Simulation summary

CaAg3Si2 (Cmmm); PBEsol; ΔHf -0.16 eV per atom
Cu2Ag4Ni (I4/mmm); SevenNet-0 (machine-learned potential); Voigt–Reuss–Hill shear modulus 23.04 GPa; E_Hill 63.95 GPa; elastic tensor component C11 126.5 GPa; elastic tensor component C12 73.74 GPa; elastic tensor component C13 90.48 GPa; elastic tensor component C33 98.42 GPa
KH2I (Pmmn); r2SCAN+D3(BJ); directionally averaged hole effective mass (harmonic mean) 1.481 m₀
PNO (Cc), +3% biaxial strain in the (001) plane; r2SCAN; calculated bandgap 5.68 eV
Ni2PtCoFe2 (P4mm), -2.4% biaxial strain in the (110) plane, other dimensions held; r2SCAN; density of states within about 0.2 eV of the Fermi energy 0.788 states/eV per atom; spin polarization near the Fermi level -63.25 %; max. atomic spin moment ms 2.988 μ_B; E_strained − E_unstrained 19.71 meV per atom; average of the two in-plane principal stresses (tension taken as positive) -11.83 GPa
Sr2SiSe5 (Cm); LDA; average electron effective mass 0.74 m₀
Sn3SeS5 (R3); r2SCAN+D3(BJ); calculated bandgap 1.57 eV
CoRuTa6 (Pm-3); PET-OMat-S (machine-learned potential); Voigt–Reuss–Hill shear modulus 74.82 GPa; E_Hill 200.4 GPa; elastic tensor component C11 372.3 GPa; elastic tensor component C12 125.8 GPa; elastic tensor component C44 52.93 GPa; Poisson's ratio (Hill) 0.339
In4AlP5 (Imm2); HSE03; atomic volume 24.6 Å³/atom
Ni3Pt6NbSc2 (C2/m); r2SCAN+rVV10; density of states within about 0.4 eV of the Fermi energy 0.471 states/eV per atom; energy relative to the composition-weighted average of ScPt2Ni and NbPt2Ni in their P4/mmm forms -66.29 meV per atom
ordered Hg0.75Zn0.25S0.5Te0.5 (Amm2); HSE06; calculated bandgap 0.36 eV
TiTaNbC3 (P4mm); r2SCAN+rVV10; calculated bandgap 0.00 eV